[AM05] Al5Mo (R-3c, rhombohedral) (remark: doubtful: it includes the strain energy of another functional's geometry): ΔE relative to P321 = 2.20 meV atom⁻¹